Computed values

When Hf0.5Zr0.5O2:Sr (Pca2₁, 3.12% cation-site substitution, 1.56% of O sites vacant for charge balance) (+3% biaxial strain relative to the polar phase's (111) plane, lowest-energy orientation for this phase, one Zr16Hf15SrO63 SQS cell) is calculated with r2SCAN+rVV10, the effective coordination of Sr atoms is 6.3, the mean bond length around Sr is 2.463 Å, the effective coordination of Hf atoms is 6.5, the mean bond length around Hf is 2.137 Å, the effective coordination of Zr atoms is 6.3 and the mean bond length around Zr is 2.150 Å.
We ran r2SCAN+rVV10 on the antipolar Pbca phase of ZrO2 with Sr substituted on 6.25% of the cation sites and 3.12% of the O sites vacant for charge compensation (-2% biaxial strain relative to the polar phase's (001) plane, lowest-energy orientation for this phase, one Zr30Sr2O62 SQS cell) and found that its effective coordination of Sr atoms is 7.2, its mean bond length around Sr is 2.520 Å, its effective coordination of Zr atoms is 6.5, its mean bond length around Zr is 2.134 Å, its effective coordination of O atoms is 3.3 and its mean bond length around O is 2.135 Å.
When HfO2:Sr (Pca2₁, 6.25% cation-site substitution, 3.12% of O sites vacant for charge balance) (-2% biaxial strain relative to the polar phase's (111) plane, lowest-energy orientation for this phase, one Hf30Sr2O62 SQS cell) is calculated with r2SCAN+rVV10, the effective coordination of Sr atoms is 6.4, the mean bond length around Sr is 2.445 Å, the effective coordination of Hf atoms is 6.5, the mean bond length around Hf is 2.110 Å, the effective coordination of O atoms is 3.3 and the mean bond length around O is 2.113 Å.
When tetragonal (P42/nmc) Hf0.5Zr0.5O2 with Sr on 3.12% of the cation sites, compensating vacancies on 1.56% of the O sites and uncompensated vacancies on 1.56% of the O sites (stress-free, one quasi-random Zr16Hf15SrO62 cell) is calculated with r2SCAN+rVV10 (remark: the tetragonal cell is distorted, and is tetragonal only on average), the effective coordination of Sr atoms is 7.7, the mean bond length around Sr is 2.520 Å, the effective coordination of Hf atoms is 6.6, the mean bond length around Hf is 2.131 Å, the effective coordination of Zr atoms is 6.6 and the mean bond length around Zr is 2.153 Å.